Simulation summary

Within PBEsol, orthorhombic Cs2Pt3S2Se2 in Fmm2 (-1.5% uniaxial strain along [100]) is found to have a longest distance from Pt to its first shell of neighbours of 2.466 Å and a mean transverse strain of 0.553 %.

Within PBEsol, Mn2FePtZn4 in Pmmm (+2% uniaxial strain along [100]) is found to have a longest distance from Pt to its first shell of neighbours of 2.758 Å and a mean transverse strain of -0.732 %.

Within PBEsol, Ir2PtPdSi4 in Pm (-3.6% biaxial strain in the (001) plane) is found to have a longest distance from Pt to its first shell of neighbours of 3.012 Å and a strain normal to the (001) plane of 3.443 %.

orthorhombic Pt3Ta2Se8 in Pbam (-2% biaxial strain in the (001) plane) was studied in PBEsol, where its longest distance from Pt to its first shell of neighbours equals 2.880 Å and its strain normal to the (001) plane equals 0.526 %.

monoclinic Pt2Pd2GeSi3 in Pm (+1.5% uniaxial strain along [001]) was studied in r2SCAN, where its longest distance from Pt to its first shell of neighbours equals 3.030 Å and its mean transverse strain equals -0.511 %.

PtSn4 in Ccce (+1% biaxial strain in the (001) plane) was studied in r2SCAN, where its longest distance from Pt to its first shell of neighbours equals 2.820 Å and its strain normal to the (001) plane equals -0.758 %.

Within PBEsol, monoclinic PtNiGe in Pm (-1% uniaxial strain along [001]) is found to have a longest distance from Pt to its first shell of neighbours of 2.943 Å and a mean transverse strain of 0.449 %.

Within PBE, orthorhombic PtNiSi2 in Pmn21 is found to have a longest distance from Pt to its first shell of neighbours of 2.834 Å.